AlPd₆Te (P4/mmm) by GGA-PBEsol => heat of formation -0.43 eV/atom
Lu₂Fe₁₇ (R3̄m) by HSE (remark: doubtful: it includes the strain energy of another functional's geometry) => heat of formation 0.16 eV/atom
Ni₂AuIn (P4/mmm) by MACE-MPA-0 (machine-learned potential) => heat of formation -0.08 eV/atom
Hg₃Cd₂S₅ (R3m) by r2SCAN+rVV10 => heat of formation -0.36 eV/atom
SnPtSe4 (C2/m) by vdW-DF2 => heat of formation -0.33 eV/atom
CaCoFeGe₂ (I4̄m2) by GGA-PBEsol => heat of formation -0.45 eV/atom
CdHg2Zn2Te5 (R3m) by SevenNet-l3i5 (machine-learned potential) => heat of formation -0.34 eV/atom
Fe₈Co₃Pt₂Ni₃ (Amm2) by GGA-PBEsol => heat of formation -0.03 eV/atom